* KZnSb (F-43m): WC computed band gap E_g 0.00 eV
* Al5N2P2As (R3m): DFT (PBEsol) average DOS within approximately ±0.2 eV of the Fermi level 0.077 states/eV per atom, Voigt–Reuss–Hill shear modulus 44.14 GPa, isotropic Young's modulus in the Voigt–Reuss–Hill (VRH) scheme 115.4 GPa, elastic stiffness coefficient c11 150.8 GPa, elastic stiffness coefficient c12 63.55 GPa, elastic stiffness coefficient c13 62.44 GPa
* tetragonal scheelite bismuth orthovanadate: DFT (r2SCAN) computed band gap E_g 2.42 eV
* Zr8Pd (I4/mmm): HISS average DOS within approximately ±0.2 eV of the Fermi level 1.184 states/eV per atom